unsupported (0001) slab of corundum-type α-Al2O3 (space group R-3c) containing 8 cation layers, indexed on a 4.8 × 4.8 × 13.0 Å cell, in-plane lattice relaxed, with areas as cut, bare
functional: r²SCAN+rVV10
remark: the same calculation in HSE06 missed its lab check; the k-mesh can miss a band edge
IP (bulk VBM, average of both sides): 6.97 eV

freestanding (110)-oriented monoclinic Hf0.5Zr0.5O2 (P21/c) thin film with a thickness of 8 cation layers, Hf and Zr in alternate planes, with 1 H2O taken up on each face per 38 Å² cell
functional: r²SCAN+rVV10
remark: the same calculation in HSE06 missed its lab check; sensitive to the arrangement of H; the k-mesh can miss a band edge
bulk-based ionization potential (IP) of the surface with higher E_vac: 6.94 eV
ionisation energy from the bulk band edge (face with the lower vacuum level): 6.85 eV

a free-standing (110) film of 8 cation layers cut from monoclinic (P21/c) HfO2, with 1 NH3 taken up on each face per 38 Å² cell
functional: r²SCAN+rVV10
remark: not checked against measurements; sensitive to the arrangement of H; the k-mesh can miss a band edge
ionisation potential averaged over the two faces: 4.79 eV

a free-standing (110) film of 10 cation layers cut from rock salt (Fm-3m) MgO, 2×2 cell, with 1 NH3 taken up on each face per 50 Å² cell
functional: one-shot HSE06 on r²SCAN+rVV10 orbitals and geometries
remark: this method missed its lab check; sensitive to the arrangement of H; the k-mesh can miss a band edge
IP (bulk VBM, average of both sides): 6.54 eV

free-standing (001) slab of polar orthorhombic (Pca21) ZrO2 with 4 cation layers, polar axis c, with 2 × (O replaced by 2 F) on each face per 27 Å² cell, faces named by its polarization as cut
functional: one-shot HSE06 on r²SCAN+rVV10 orbitals and geometries
remark: not checked against measurements; the film left that phase as it relaxed, and what it became depends on the search; the k-mesh can miss a band edge
ionisation potential at the positive polar surface: 8.68 eV
ionization energy of the negative polar surface: 8.67 eV
EA of the positively polarized surface: 2.90 eV
electron affinity of the negative polar surface: 2.90 eV
computed electronic band gap (counting any surface states): 5.77 eV

a free-standing (100) film of 8 cation layers cut from anatase (I41/amd) TiO2, 2×1 cell, with 4 HCl taken up on each face per 72 Å² cell
functional: one-shot HSE06 on r²SCAN+rVV10 orbitals and geometries
remark: this method missed its lab check; sensitive to the arrangement of H; the k-mesh can miss a band edge
IP (bulk VBM, average of both sides): 9.16 eV